r²SCAN gives rhombohedral Ag2 Al1 Pd1 Y4 in R-3m, no. 166 a bulk modulus of 76 GPa.
r²SCAN predicts that tetragonal Au1 Ti1 in P4/mmm, no. 123 has a bulk modulus of 151 GPa.
r²SCAN gives La2Rh3IrGe4 in P-4m2 a bulk modulus of 129 GPa.
r²SCAN gives tetragonal B2 La1 N1 Rh2 in I4/mmm, no. 139 a bulk modulus of 210 GPa.
r²SCAN predicts that Ni6IrZn in P4/mmm has a bulk modulus of 213 GPa.
r²SCAN predicts that tetragonal barium squarate in I4/mcm, no. 140 has a bulk modulus of 53 GPa.
r²SCAN predicts that cubic Co1 Cr1 Ru1 Si1 in F-43m, no. 216 has a bulk modulus of 250 GPa.
r2SCAN+U predicts that triclinic Ca1 Fe4 O16 P4 in P1, no. 1 has a bulk modulus of 15 GPa.
r²SCAN predicts that CaMgB2O5 in P21/c has a bulk modulus of 111 GPa.
r²SCAN gives Zr4Ga5Al in P4/m a bulk modulus of 104 GPa.
r²SCAN predicts that Sr2PdP2 in C2/m has a bulk modulus of 64 GPa.
r²SCAN predicts that σ-Nb2Al has a bulk modulus of 167 GPa.